{"formula": "(110) V2Al3 surface", "sg": "P4132", "case": "9.4 Å film", "xc": "r2SCAN+rVV10", "γ_surf [J/m²]": 2.23}
{"formula": "MoNi2", "sg": "P6/mmm", "case": "(10-11) surface, 10.2 Å film", "xc": "DFT-HSE06", "remark": "doubtful: it includes the strain energy of another functional's geometry", "γ_surf [J/m²]": 2.65}
{"formula": "SrLaPt2As2", "sg": "P-3m1", "case": "(11-20) surface, 8.6 Å film", "xc": "BEEF-vdW", "remark": "doubtful: it includes the strain energy of another functional's geometry", "γ_surf [J/m²]": 1.00}
{"formula": "(10-10) TaV2 surface", "sg": "P63/mmc", "case": "13.1 Å film", "xc": "DFT-PBEsol", "γ_surf [J/m²]": 3.00}
{"formula": "(110) ordered MgS0.5Te0.5 surface", "sg": "I-42d", "case": "8.6 Å film", "xc": "DFT-r2SCAN", "γ_surf [J/m²]": 0.49}
{"formula": "(110) ordered Hf0.5Ti1.5CN surface", "sg": "P4mm", "case": "8.7 Å film", "xc": "DFT-HSE06", "remark": "doubtful: it includes the strain energy of another functional's geometry", "γ_surf [J/m²]": 1.33}
{"formula": "(11-20) LiBaAlF6 surface", "sg": "P312", "case": "5.1 Å film", "xc": "DFT-r2SCAN", "γ_surf [J/m²]": 0.57}
{"formula": "(100) V5Au surface", "sg": "Cmmm", "case": "6.5 Å film", "xc": "MACE-MPA-0 (machine-learned potential)", "γ_surf [J/m²]": 2.14}
{"formula": "Co4Ni5", "sg": "I4/mmm", "case": "(100) surface, 14.7 Å film", "xc": "SOGGA", "remark": "doubtful: it includes the strain energy of another functional's geometry", "γ_surf [J/m²]": 2.94}
{"formula": "(110) BeZnS2 surface", "sg": "I-42d", "case": "7.2 Å film", "xc": "DFT-HSE06", "γ_surf [J/m²]": 0.54}
{"formula": "(101) β-Ag2CdI4 surface", "sg": "I-42m", "case": "5.7 Å film", "xc": "DFT-r2SCAN", "γ_surf [J/m²]": 0.10}
{"formula": "(100) Al3PAs2 surface", "sg": "C2", "case": "11.9 Å film", "xc": "HISS", "remark": "doubtful: it includes the strain energy of another functional's geometry", "γ_surf [J/m²]": 0.97}
{"formula": "PtNi3", "sg": "R-3m", "case": "(11-20) surface, 6.5 Å film", "xc": "DFT-PBEsol", "γ_surf [J/m²]": 2.37}
{"formula": "(010) Ca2ZnNAs surface", "sg": "P21/m", "case": "7.6 Å film", "xc": "N12", "remark": "doubtful: it includes the strain energy of another functional's geometry", "γ_surf [J/m²]": 0.91}
{"formula": "(001) NbVMo3 surface", "sg": "Cmcm", "case": "8.8 Å film", "xc": "PET-OMAD-S (machine-learned potential)", "γ_surf [J/m²]": 2.76}
{"formula": "(11-20) YNi2In surface", "sg": "R-3m", "case": "4.4 Å film", "xc": "MACE-MPA-0 (machine-learned potential)", "γ_surf [J/m²]": 1.01}
{"formula": "SrPtZn", "sg": "P-62m", "case": "(10-10) surface, 18.8 Å film", "xc": "DFT-PBEsol", "γ_surf [J/m²]": 0.90}
{"formula": "(010) Pt5PdGe2Si surface", "sg": "Amm2", "case": "5.7 Å film", "xc": "DFT-r2SCAN", "γ_surf [J/m²]": 1.43}
{"formula": "Pt3In", "sg": "P63/mmc", "case": "(0001) surface, 4.6 Å film", "xc": "DFT-PBEsol", "γ_surf [J/m²]": 1.50}
{"formula": "PbSnSe2", "sg": "Cmmm", "case": "(100) surface, 10.6 Å film", "xc": "r2SCAN+rVV10", "remark": "doubtful", "γ_surf [J/m²]": 0.50}
{"formula": "(001) K3WS4 surface", "sg": "I-43m", "case": "7.6 Å film", "xc": "WC", "remark": "doubtful: it includes the strain energy of another functional's geometry", "γ_surf [J/m²]": 0.25}
{"formula": "(10-11) corundum-type V2O3 surface", "sg": "R-3c", "case": "4.0 Å film", "xc": "DFT-PBEsol", "remark": "doubtful", "γ_surf [J/m²]": 1.38}
{"formula": "CoPt2Ni3", "sg": "Cm", "case": "(010) surface, 5.3 Å film", "xc": "DFT-r2SCAN", "remark": "doubtful: the cells may differ in a second way, such as a distortion that only some of them made, so their differences needn't come from the stated change", "γ_surf [J/m²]": 2.16}
{"formula": "(100) UCoAs2 surface", "sg": "P4/nmm", "case": "5.9 Å film", "xc": "DFT-PBEsol", "γ_surf [J/m²]": 1.53}
{"formula": "(101) RhPtCu4 surface", "sg": "P4/mmm", "case": "10.5 Å film", "xc": "SCAN+rVV10", "remark": "doubtful: it includes the strain energy of another functional's geometry", "γ_surf [J/m²]": 2.24}
{"formula": "(001) InAs surface", "sg": "P42/mnm", "case": "6.5 Å film", "experiment": "InAs (F-43m): surface energy = 0.43 J/m² (single crystal, (110) face, indentation)", "xc": "DFT-r2SCAN", "γ_surf [J/m²]": 0.57}
{"formula": "(100) ordered In0.8Al0.2P0.8As0.2 surface", "sg": "I-4m2", "case": "4.1 Å film", "xc": "DFT-PBEsol", "γ_surf [J/m²]": 0.59}
{"formula": "(11-20) Pd3Ge4 surface", "sg": "R-3m", "case": "5.9 Å film", "xc": "DFT (LDA)", "remark": "doubtful: it includes the strain energy of another functional's geometry", "γ_surf [J/m²]": 1.16}
{"formula": "(010) CaYAgS3 surface", "sg": "P21/m", "case": "7.8 Å film", "xc": "DFT-HSE06", "γ_surf [J/m²]": 0.67}
{"formula": "(001) Rb2ZrCl2I4 surface", "sg": "C2/m", "case": "19.2 Å film", "xc": "PET-OMat-S (machine-learned potential)", "γ_surf [J/m²]": 0.02}
{"formula": "(100) Sr2Ca2SbBiO surface", "sg": "I4mm", "case": "11.9 Å film", "xc": "SevenNet-l3i5+D3(BJ) (machine-learned potential)", "γ_surf [J/m²]": 0.85}
{"formula": "(11-20) Au3Ag2Sn3 surface", "sg": "P63/mcm", "case": "8.2 Å film", "xc": "DFT-r2SCAN", "remark": "doubtful: the cells may differ in a second way, such as a distortion that only some of them made, so their differences needn't come from the stated change", "γ_surf [J/m²]": 0.58}